DFT results

Compound & Space group & Functional & Root-mean-square displacement of Sb along one axis at 298 K by r2SCAN with dispersion forces [Å] \\
\hline
cubic PdSbY & F-43m, #216 & r2SCAN+rVV10, harmonic & 0.0735 \\
LiZnSb & F-43m & r2SCAN+rVV10, harmonic & 0.1006 \\
half-Heusler RhSbZr & - & r2SCAN+rVV10, harmonic & 0.0637 \\